{"compound": "Fe2Pd3Pt3", "space_group": "Fmm2", "method": "SevenNet-l3i5 (machine-learned potential)", "V/N [Å³/atom]": 14.7}
{"compound": "ordered Al0.25Ga0.75N", "space_group": "P-43m", "method": "WC", "V/N [Å³/atom]": 11.3}